First-principles data

## Al6Ga4TiHf (No. 121)
rev-vdW-DF2 results
remark: doubtful: it includes the strain energy of another functional's geometry
formation energy: -0.23 eV per atom

## Zn2Rh2Y(100) surface (No. 127), 7.2 Å slab
GGA-PBEsol results
surface energy: 1.88 J/m²

## Zn3Mg4 (No. 191), neutral interstitial He (He_{i}), supercell size: 42 atoms
GGA-PBEsol results
density of states within about 0.4 eV of the Fermi level: 0.314 states/eV per atom

## CoZrSi(100) surface (No. 129), 5.6 Å slab
r²SCAN results
density of states within about 0.2 eV of the Fermi level: 0.760 states/eV per atom

## RhTi5 (No. 123), vanadium dopant on a Ti site (next to 1 Rh and 12 Ti), 1 out of 20
r²SCAN results
density of states within about 0.4 eV of the Fermi level: 1.164 states/eV per atom

## NiCoTi2Si2(010) surface (No. 26), 13.8 Å slab
HISS results
remark: doubtful: it includes the strain energy of another functional's geometry
surface energy: 2.88 J/m²

## Mn2LaBaS5 (No. 123), neutral missing La atom (v_{La}), supercell size: 36 atoms
PBEsol+DMFT results
remark: not the ground state
largest lasting moment of a d shell in the paramagnet: 3.834 μB
largest instantaneous moment of a d shell: 3.973 μB

## TiZrGeSi3 (No. 20), neutral missing Zr atom (v_{Zr}), 36 atoms per supercell, pure elements as reference
LDA results
remark: doubtful: it includes the strain energy of another functional's geometry
formation energy: 4.31 eV

## VMgO3 (No. 63)
HSE results
calculated gap between filled and empty levels: 3.869 eV
largest spin moment on one atom: 0.715 μB

## K3OBr(101) surface (No. 127), 10.6 Å slab
HSE results
electron affinity: 0.80 eV

## alpha-ThCl4(100) surface, 6.4 Å slab
PET-OMat-S (machine-learned potential) results
remark: doubtful: the cells may differ in a second way, such as a distortion that only some of them made, so their differences needn't come from the stated change
surface energy: 0.03 J/m²

## Zn8S4Se3Te (No. 156), neutral missing Se atom (v_{Se}) (site 2 of 3), supercell size: 48 atoms
optB88-vdW results
calculated widest gap near the Fermi level: 0.380 eV
calculated gap between filled and empty levels: 0.380 eV

## PtY2Si3 (No. 69), neutral missing Pt atom (v_{Pt}), supercell size: 24 atoms
r²SCAN results
density of states within about 0.4 eV of the Fermi level: 0.347 states/eV per atom

## Ga3Al5P2Sb6 (No. 6)
PET-OMat-S (machine-learned potential) results
shear modulus (Hill average): 29.75 GPa
Young's modulus (Hill average): 74.93 GPa
highest zone-centre vibration of the computed cell: 406.2 cm⁻¹
energy of mixing from Ga4PSb3 and Al4PSb3 in the R3m structure: 7.392 meV/atom
Poisson's ratio (Hill average): 0.259
Vickers hardness (empirical estimate): 4.493 GPa

## ordered Zr0.625Ti0.375N (No. 123)
r²SCAN+rVV10 results
remark: doubtful: it includes the strain energy of another functional's geometry
formation energy: -2.00 eV per atom

## MoSi7C8 (No. 156), Ge dopant on a Si site (Ge_{Si}) (site 3 of 7), 4.76% Ge substitution
BEEF-vdW results
remark: doubtful: the cells may differ in a second way, such as a distortion that only some of them made, so their differences needn't come from the stated change
density of states within about 0.4 eV of the Fermi level: 0.125 states/eV per atom

## CeSbTe(101) surface (No. 129), 7.8 Å slab
GGA-PBEsol results
surface energy: 0.78 J/m²

## Rh5CoAl4 (P4/mmm), (110) surface, 4.2 Å film
HSE results
density of states within about 0.2 eV of the Fermi level: 0.286 states/eV per atom
spin polarisation near the Fermi level: 10.82 %
largest spin moment on one atom: 2.489 μB

## RhTi2 (No. 139), W dopant on a Rh site (W_{Rh}), 1 out of 9
r²SCAN results
lattice constant a: 3.076 Å
lattice constant c: 9.715 Å
mean distance from the doped site to its 8 nearest neighbours: 2.673 Å
change in volume per atom: 0.788 %

## GeSi5 (No. 11)
HISS results
calculated smallest direct gap: 1.529 eV

## HfMgO3(10-11) surface (No. 148), 17.5 Å slab
HSE results
electron affinity: 2.03 eV

## Mo2Ta (No. 123)
r²SCAN results
density of states within about 0.2 eV of the Fermi level: 0.439 states/eV per atom

## ZnPt5Co4(110) surface (No. 123), 3.8 Å slab
GGA-PBEsol results
net magnetic moment: 1.02 μB per atom

## Ga2Si2O7 (C2/m)
r²SCAN results
lattice constant a: 6.263 Å
lattice constant b: 8.101 Å
lattice constant c: 4.669 Å

## Al3Zn3Ta2 (No. 47)
r²SCAN results
lattice constant a: 3.928 Å
lattice constant b: 3.955 Å
lattice constant c: 7.762 Å

## HNiOF (No. 160), neutral missing H atom (v_{H}), supercell size: 28 atoms
DD-PBE0 results
calculated gap between filled and empty levels: 3.049 eV
net spin moment of the cell: 15 μB
largest spin moment on one atom: 1.805 μB

## NiRb2S2(100) surface (No. 71), 10.3 Å slab
BLYP+U results
remark: doubtful: it includes the strain energy of another functional's geometry
surface energy: 0.52 J/m²

## InV4C2As(11-20) surface (No. 187), 4.5 Å slab
HISS results
density of states within about 0.2 eV of the Fermi level: 0.251 states/eV per atom

## ordered Hf1.5Zr0.5Rh (No. 99), W dopant on a Zr site (W_{Zr}), 1 out of 4
GGA-PBEsol results
density of states within about 0.4 eV of the Fermi level: 0.708 states/eV per atom

## InSn2SbSe5 (No. 36)
HSE results
calculated band gap: 1.22 eV

## SnRh6Mg5 (No. 12), neutral missing Rh atom (v_{Rh}) (next to 6 Mg and 2 Sn), supercell size: 36 atoms
HSEsol results
density of states within about 0.4 eV of the Fermi level: 0.308 states/eV per atom

## ordered Sn0.125Ge0.875Se (No. 6), neutral missing Ge atom (v_{Ge}) (site 1 of 7), 32 atoms per supercell, pure elements as reference
rVV10 results
remark: doubtful: the cells may differ in a second way, such as a distortion that only some of them made, so their differences needn't come from the stated change
formation energy: 1.43 eV